Crystal, Space group, Case, Functional, Remark, Result
Al₅Ni₂Rh₂Ir, R3m, -, MACE-MPA-0 (machine-learned potential), -, ΔH_f -0.9 eV atom⁻¹
In₈Ir₃Co, P422, -, MACE-MPA-0 (machine-learned potential), -, V/N 20 Å3/atom
Cu₃PtLa₄, Pmm2, -, r²SCAN, -, computed energy band gap 0.0 eV
CrW, Pm3̄m, -, r²SCAN, -, ΔH_f 0.1 eV atom⁻¹
Rh₃Mn₂La, P6/mmm, -, r²SCAN, -, lattice parameter a 5.527 angstrom; c-axis lattice parameter 3.978 angstrom
Nb2W2S3Se5, Pm, -, SCAN+rVV10, -, density of states within about 0.4 eV of the Fermi energy 0.383 states/eV per atom
hexagonal GST-147, P3̄m1, "zirconium substitutional on antimony (ZrSb) (site 2 of 2), 1-in-16 replacement", HSE06, doubtful: it includes the strain energy of another functional's geometry, substitution energy -1.9 eV
laitakarite (Bi₄Se₃), -, "lutetium substitutional on bismuth (LuBi) (3-fold site), 1-in-16 replacement", LDA, doubtful: it includes the strain energy of another functional's geometry, substitution energy -0.8 eV
ZnNiCoTi, F4̄3m, -, SevenNet-l3i5 (machine-learned potential), -, lowest q = 0 optical phonon frequency ν_opt (minus sign if imaginary) 117.9 1/cm
Ni₃AsS, Pmc2₁, -, HSE06, -, computed energy band gap 0.0 eV
calcium peroxide (CaO₂), C2/c, "(010) surface plane, 5.3 Å slab", r²SCAN, -, E_surf 1.5 J/m²
Ga₃Y₇N₂, P2/m, "cadmium substitutional on gallium (CdGa) (16-fold site), 1-in-6 replacement", SG4, -, density of states within about 0.4 eV of the Fermi energy 0.532 states/eV per atom
Mo₁₃Nb₃, Amm2, "neutral interstitial carbon (Cᵢ), Mo-rich environment, 32 atoms per supercell", PET-OMat-S (machine-learned potential), -, formation enthalpy 0.9 eV
ordered Ga₀.₅Al₀.₅N, P3m1, -, HSE06, -, computed maximum bandgap in the neighbourhood of the Fermi energy 3.884 eV; computed energy separation between the highest filled and lowest empty states 3.884 eV
Mo₅W₄Zr, P4/mmm, -, PBEsol, -, density of states within about 0.2 eV of the Fermi energy 0.573 states/eV per atom
AgBSe2, -, "(110) film, about 8 Å thick (on the ordered crystal's own axes)", TM, -, electron affinity 3.7 eV
GaAuAg₂F₆(010) surface, C2/m, 17.1 Å slab, HISS, -, E_vac − E_VBM 8.0 eV
SrMoO4, Cmcm, "(100) surface, 11.4 Å film", HSE12, -, computed lowest direct bandgap 6.181 eV
ZnCaAsH, R3̄m, "neutral hydrogen-site vacancy (VH), 56-atom supercell, elemental reference states", r2SCAN+D3(BJ), -, formation enthalpy 1.1 eV
AgPd₈Fe₂(100) surface, C2/m, 6.6 Å slab, HSE12, -, density of states within about 0.2 eV of the Fermi energy 0.237 states/eV per atom; spin polarization near the Fermi level -29.90 %
CuPt₄Y₂Ge₃, P4̄m2, "neutral platinum-site vacancy (VPt) (site 2 of 3), supercell of 30 atoms", r²SCAN, -, density of states within about 0.4 eV of the Fermi energy 0.491 states/eV per atom
Al₂CuNi₃(110) surface, P4/mmm, 6.1 Å slab, PET-OMat-S (machine-learned potential), -, E_surf 1.6 J/m²
NbWV2S8, Pmm2, "neutral S vacancy (next to 1 V and 2 W), 24-atom cell, from the pure elements", rVV10, -, formation enthalpy 3.1 eV
ordered Hf₀.₅Zr₀.₅Cr₂, F4̄3m, "neutral hafnium-site vacancy (VHf), 24-atom supercell, elemental reference states", r2SCAN-L, -, formation enthalpy 5.1 eV
Sc4B7C, Cmmm, close pair, MS-B86bl, -, density of states within about 0.4 eV of the Fermi energy 0.267 states/eV per atom
SnTaSSe₃, P3m1, -, MVS, -, density of states within about 0.4 eV of the Fermi energy 0.305 states/eV per atom
rock salt niobium carbide, Fm3̄m, "lead substitutional on niobium (PbNb), 1-in-16 replacement", LDA, -, density of states within about 0.4 eV of the Fermi energy 0.375 states/eV per atom
BiSc₂Te, C2/m, -, HSE06, -, V/N 26 Å3/atom
ZrCu₂Na₂S₄, C2/m, -, r²SCAN, -, ΔH_f -1.2 eV atom⁻¹
In3N2As, Cm, "neutral N vacancy (site 4 of 4), 36-atom cell, from the pure elements", rMS-RPBEl, doubtful: it includes the strain energy of another functional's geometry, formation enthalpy 0.6 eV
In₄ZnBa, Cmcm, -, r²SCAN, doubtful, density of states within about 0.4 eV of the Fermi energy 0.350 states/eV per atom
PdCoGe₂Si₂(112̄0) surface, R3m, 5.9 Å slab, HSEsol, -, E_vac − E_F 4.9 eV